crystal & space group & case & theory & remark & formation energy [eV per atom] & experiment \\
\hline
ZrSnS3Se & Pmn21, #31 & freestanding sheet, 1 layer & PET-OMat-S+D3(BJ) (machine-learned potential) & - & -0.9 & - \\
PbO2 & Pnma & - & MS0 & doubtful: it includes the strain energy of another functional's geometry & -0.8 & PbO2 (plattnerite, P42/mnm): formation enthalpy = -277.4 kJ/mol (298.15 K) \\
Pd6AgGa2 & Fmmm, #69 & - & optB88-vdW & doubtful: it includes the strain energy of another functional's geometry & -0.4 & - \\
LaPtGe2 & Cmcm, #63 & - & GGA-PBEsol & - & -1.0 & - \\